transition-state theory on RPBE with r2SCAN+rVV10's prefactor gives a single Cu adatom on Cu(100) with the in-plane lattice expanded by 3% in both directions (remark: not checked against measurements; the prefactor is assumed, and may be tenfold off) a surface exchange rate per path for the adatom at 25 °C of 4800 s⁻¹, a surface exchange rate per path for the adatom at 100 °C of 300000 s⁻¹, a surface exchange rate per path for the adatom at 250 °C of 3.3e+07 s⁻¹ and a surface exchange rate per path for the adatom at 400 °C of 4.4e+08 s⁻¹.